Computed values

Task: estimate the HSE06 on r2SCAN geometries result for an O atom (bonded to 2 In and 1 Ga; 3.17 Å from the defect) at interstitial H (charge -1; as a hydroxyl; nearest metals Ga at 2.5 Å, Ga at 2.5 Å, In at 2.6 Å, In at 2.7 Å and In at 2.8 Å) in amorphous multicomponent oxide with In, Ga and Zn cations in a mole ratio of 4:1:1 (remark: such values missed their lab check; a learned potential made the glass; the structure isn't a minimum in HSE06; metals trap two of the electrons, and in HSE06 such forms are almost never as stable as charge +1).
Answer: ¹⁷O quadrupolar coupling constant C_Q 5.49 MHz

Q: What does PBEsol ΔSCF on r2SCAN+rVV10 geometries give for a surface O atom (bonded to H and 3 Hf; 2.5 Å below the adsorbate-free surface's top heavy atom) beside intact adsorbed SiMe2Cl2 on HfO2 (amorphous, 6.7 surface OH per nm²) (coverage = 0.84/nm2) (remark: its lab check passed, but had no case like this; one small patch, and a learned potential made the glass; at best metastable, as a reacted form is lower; a bond of the surface opens)?
A: The EB(O 1s) (adsorbate-free surface E_vac = 0, calibrated to one experimental line) is 536.92 eV and the XPS chemical shift of O 1s from the substrate component is 2.41 eV.

Task: estimate the DD-PBE0 on HSE06 geometries result for a vacancy of O next to a vacancy of O in ZrSiO4 (I41/amd) (charge +1, spin 1/2, about C2v symmetry, nucleus: O with 1 Si at 1.65 Å and 2 Zr at 2.12 to 2.25 Å, 3.85 Å from the atom with the most spin, mean of 2 alike).
Answer: ¹⁷O A_iso -1.03 MHz, axial component of the ¹⁷O hyperfine tensor, (A∥ − A_iso)/2 -1.42 MHz and N↑ − N↓ in the atom's Voronoi cell 0.032 electrons

Q: What does r2SCAN meta-GGA give for C replacing O, plus added H, near the interface of an amorphous Al2O3 layer on amorphous InGa3Zn2O8 (1.0 Å into the a-InGa3Zn2O8 from interface 1) (remark: one site in one model; includes a wider rearrangement of the stack; the passivant doesn't stay bonded at the defect; its depth differs with its charge; not checked against measurements)?
A: The binding energy of H relative to a free H atom (positive if bound), charge state +2 before and after binding is 2.65 eV.

Q: What does PBEsol with a finer k-mesh on r2SCAN+rVV10 geometries give for a wurtzite Al0.67Sc0.33N(0001) film sandwiched between two Mo(110) electrodes under short-circuit boundary conditions (8 cation planes thick, ordered alloy with zigzag chains of the rarer cation, bcc Mo strained to fit the film, abrupt single-domain model, polarized from bottom to top, with one N vacancy in the layer of cation plane 6 from the bottom, one per 83 Å², neutral cell) (remark: not checked against measurements)?
A: The defect formation energy of the vacancy (chemical potential from N2 at 0 K, no correction applied) is 4.17 eV.

Task: estimate the r2SCAN+rVV10//rev-vdW-DF2 result for the reaction Ni(CO)4* → Ni(CO)3* + CO* on Ni-terminated δ-Ni2Si(100) (axes b < a < c) precovered with 5.7 CH3 per nm² (A = 1.05 nm²) (remark: the same calculation in rev-vdW-DF2 missed its lab check on clean surfaces' barriers; the layer rearranges into a higher form than its reference, and a lower one may exist; the saddle is mainly another motion than the bond's breaking).
Answer: energy of the activated complex relative to the reactant in the gas phase -1.23 eV

Q: What does r2SCAN + one-dimensional multiphonon theory with HSE06 coupling give for antisite Ga on the As sublattice complexed with an As vacancy defect (Ga_{As}–v_{As}) in zinc-blende gallium arsenide (F-43m, cubic) (spin-polarized, total moment 1 μB at charge state 0 and 0 μB at charge state -1, not the lowest-energy structure but a metastable one at charge state -1) (remark: other routes probably dominate; such values missed their lab check badly, and real capture can be far faster)?
A: The electron capture cross-section σn at 300 K via direct multiphonon emission, defect charge q = 0 before capture is 1e-19 cm².

Q: What does rev-vdW-DF2 give for the reaction Ni(EtCp)2* → Ni(cyclo[C(CHCH3)CHCHCHCH])(EtCp)* + H* on Ni/Si-terminated NiSi(111) precovered with 3.9 CH3 per nm² (A = 1.54 nm²) (remark: this method missed its lab check on clean surfaces' barriers)?
A: The forward activation barrier from the adsorbed reactant is 0.96 eV and the ΔETS relative to the clean surface (gas-phase reference for both) is 0.59 eV.

Q: What does r2SCAN+rVV10 give for a single Ni atom adsorbed on Cu(100) at a biaxial strain of −3% (remark: this method missed its lab check on metal adatoms)?
A: The energy change on adsorbing an isolated atom on the surface (negative if bound) is -3.387 eV.

Q: What does PBEsol on HSE06 geometries give for a P atom occupying a Si lattice site complexed with a P atom occupying a Si lattice site (P_{Si}–P_{Si}) in hafnium silicate (I4_1/amd, tetragonal) (charge -1, spin 1/2, about C1 symmetry, nucleus: O with 1 P at 1.72 Å and 2 Hf at 2.11 to 2.12 Å, 1.72 Å from the atom with the most spin, the lower in isotropic coupling's size of 2 such) (remark: this charge is never the stable one)?
A: The ¹⁷O A_iso is -36.6 MHz, the axial component of the ¹⁷O hyperfine tensor, (A∥ − A_iso)/2 is -12.3 MHz, the CQ(¹⁷O) is -3.50 MHz and the N↑ − N↓ in the atom's Voronoi cell is 0.088 electrons.

Q: What does r2SCAN on r2SCAN+rVV10 geometries give for a surface Cl atom (bonded to Ga of the adsorbate; 0.7 Å above the adsorbate-free surface's top heavy atom) beside reacted GaMe3 (split into C2H6ClGa (with Cl from the slab, with no bond to the surface) and CH3 (on Si)) on α-cristobalite SiO2(101) with 4.9 Cl per nm² (coverage 0.61 per nm²) (remark: other products may be lower)?
A: The Bader effective charge of chlorine in the ground state is -0.64 e and the Bader charge on core-ionised Cl, counting the hole's positive charge is 0.08 e.

Q: What does r2SCAN+rVV10 give for polar orthorhombic (Pca21) ZrO2 with Sc on 6.25% of the cation sites and Cl on 3.12% of the anion sites (stress-free, one quasi-random Zr30Sc2O62Cl2 cell, single domain, axis 1 the long one and 3 along the polarization as counted from fluorite) (remark: not checked against measurements)?
A: The C11 is 358 GPa, the C22 is 362 GPa, the C33 is 344 GPa, the C23 is 115 GPa, the C13 is 96 GPa and the C12 is 139 GPa.

Q: What does r2SCAN+rVV10 give for Pca2₁ Hf0.5Zr0.5O2 with 6.25% Sr on cation sites, compensated by vacancies on 3.12% of O sites (lattice-matched to the polar phase's (001) plane under -2% biaxial strain, own minimum-energy orientation, cation disorder from a single Hf15Zr15Sr2O62 SQS) (remark: not checked against measurements)?
A: The film energy relative to the polar orthorhombic phase (Pca2_1) film is -23.7 meV per formula unit.

Task: estimate the HISS result for an interstitial H atom near the interface of a Si3N4 layer on Si(111) (2.4 Å from interface 1 into the Si, q = +1: bonded to 1 Si, q = -1: bonded to 1 Si) (remark: one site in one model; one charge is only metastable; the same calculation in HSE06 missed its lab check).
Answer: Et − Ev (+1/0), Si 1.91 eV and Et − Ev (+1/-1), Si 1.59 eV

Task: estimate the r2SCAN+rVV10 result for zinc blende AlN with Zn on 12.5% of the cation sites and Sn on 12.5% of the cation sites (stress-free, one quasi-random Al36Zn6Sn6N48 cell) (remark: not checked against measurements).
Answer: energy relative to the wurtzite phase -0.4 meV per formula unit

Task: estimate the r2SCAN meta-GGA result for the 12 In atoms in amorphous In-Ga mixed oxide with a molar In-to-Ga ratio of 1:5 (sample 3, generated by quenching, no defect introduced) (remark: not checked against measurements; a learned potential made the glass).
Answer: mean initial-state In 1s BE shift of the 5 atoms with 5 O nearest neighbors (vs. the overall In mean) 0.13 eV and mean initial-state In 1s BE shift of the 7 atoms with 6 O nearest neighbors (vs. the overall In mean) -0.10 eV